PBEsol on r²SCAN+rVV10 geometries gives substitutional F_O defect at the (100) 180° domain wall of Pca2_1 Hf0.5Zr0.5O2 (with the tetragonal pattern reversed and the polar layers in register, cations ordered in planes that alternate along c, charge +1, defect at (0.25, 0.75, 0.25) of the non-polar parent's cell, 3-fold O site, one defect per 51 Å² of wall, wall moving with oxygen crossing the cation plane) (remark: not checked against measurements; uncorrected for its images' field, which can attract the wall) a barrier to the wall stepping through the defect in the more favourable direction of 0.007 eV, a barrier to the wall stepping through the defect in the less favorable direction of 0.278 eV, an Ea for domain-wall motion past the defect (overall, easy direction) of 0.394 eV and an overall migration barrier of the domain wall past the defect in the harder direction of 0.408 eV.
r²SCAN gives an In atom (with a share of the trapped electrons; neighbours O at 2.15, 2.23, 2.31, 2.31 and 2.34 Å; nearest metal In at 2.81 Å; 2.98 Å from the defect) at interstitial H (charge -1; as a hydroxyl; nearest metals Zn at 2.2 Å, Zn at 2.3 Å, Ga at 2.4 Å, In at 2.7 Å and In at 3.0 Å) in amorphous InGaZnO4 (remark: such values missed their lab check, which had only other elements; a learned potential made the glass; it may ionize in a larger cell; metals trap two of the electrons, and in HSE06 such forms are almost never as stable as charge +1; includes a lasting rearrangement of the glass) a C_Q(¹¹⁵In) of -306 MHz and a η (EFG) of 0.33.